Computed values

* O vacancy with an extra NH near the interface between amorphous InGaZnO4 and its amorphous SiO2 overlayer (structural model 2), a-SiO2 side of interface 1, d = 1.7 Å: HSE06 (remark: one site in one model; a nearby site is lower; a lower state of another sort isn't counted; includes a wider rearrangement of the stack; not checked against measurements) dissociation energy into the defect plus a free NH radical (positive if bound), charge +1 conserved 5.41 eV
* V_O + NH complex near the a-HfO2/a-In2O3 interface, a-In2O3 side of interface 1, d = 0.6 Å: r2SCAN (remark: one site in one model; a lower structure may be missing; the passivant doesn't stay bonded at the defect; includes a wider rearrangement of the stack; not checked against measurements) energy released on binding a free NH radical with the Fermi level at the top of the amorphous In2O3 valence band 3.76 eV, BE vs. free NH radical (mid-gap E_F in a-In2O3, positive = bound) 2.65 eV